Compound & Space group & Case & Functional & Computed energy band gap [eV] & experiment \\
\hline
ZrSSe & - & ultrathin sheet & PBE & 0.6 & - \\
cubic ScN(001) surface & - & 18.0 Å slab & LAK & 0.5 & bulk ScN (Fm-3m): band gap = 0.9 eV \\
ScAlO$_{3}$ & R3c & - & GW (G0W0 from PBE) & 7.4 & - \\
ordered Hf$_{0.5}$Zr$_{0.5}$S$_{3}$ & Pm & - & GLLB-SC & 2.0 & - \\